| Crystal | Symmetry | Theory | Formation enthalpy [eV per atom] |
|---|---|---|---|
| LaAu2ZnGa | I-4m2 | r2SCAN | -0.67 |
| NaGaSeS | I212121 | r²SCAN+rVV10 | -1.06 |
| CaRh3Ge7 | R-3c | r2SCAN | -0.46 |
| LaGd3V4O16 | C222 | r2SCAN | -3.25 |
| La2RhAgBi4 | P-4m2 | r²SCAN+rVV10 | -0.66 |
| PbNiUO6 | P312 | r²SCAN+U | -1.99 |
| Ta3TeI7 | P3m1 | r²SCAN+rVV10 | -0.55 |
| C8H6BrN3O | P-1 | r²SCAN+rVV10 | 0.04 |
| GdSn2 | Cmcm | r2SCAN | -0.61 |
| KNa3Th2Te6 | C2/m | r²SCAN+rVV10 | -1.34 |
| C15H17F2NO2 | P21 | r²SCAN+rVV10 | -0.24 |
| Nb4VB6 | Cmmm | r2SCAN | -0.80 |
| NiPt3Ge4 | Pm | r2SCAN | -0.42 |
| Sr4NiAu | C2/c | r2SCAN | -0.20 |
| KNbOBr2Cl2 | C2 | r²SCAN+rVV10 | -1.90 |
| Ta3Mo4 | R-3m | r2SCAN | -0.20 |